With r2SCAN meta-GGA, we obtain for RbLiHfS3 (Cmcm) a volume of 22.9 Å^3/atom.
Calculations on tetragonal Ag2 As1 Rb1 S4 (No. 121) with r2SCAN meta-GGA yield a volume of 24.4 Å^3/atom.
Calculations on Nb16Sn5C12 (P-6m2) with r2SCAN+rVV10 yield a volume of 13.8 Å^3/atom.
Calculations on rhombohedral C4 Pa1 Th3 (No. 166) with r2SCAN+rVV10 yield a volume of 18.5 Å^3/atom.
Calculations on orthorhombic Al1 C2 Nb4 (No. 63) with r2SCAN meta-GGA yield a volume of 14.0 Å^3/atom.
Calculations on CaNi9Rh3Ge2As5 (Pm) with r2SCAN meta-GGA yield a volume of 14.2 Å^3/atom.
Calculations on EuTi16Ge15O48 (R3) with r2SCAN+U+rVV10 yield a volume of 13.6 Å^3/atom.
Calculations on orthorhombic Ir1 Os1 (No. 51) with r2SCAN meta-GGA yield a volume of 14.1 Å^3/atom.